Simulation summary

## orthorhombic BaCu2Zn in Pmmn
DFT (r2SCAN) results
absorption of a small sphere in water (400 to 700 nm): 33 μm²/μm³
absorption of a small sphere in water (700 to 1350 nm): 4.5 μm²/μm³